Simulation summary

HSE06 gives monoclinic FMoNaO₃ (P2₁/m, #11) a net moment of 0.00 μB per atom.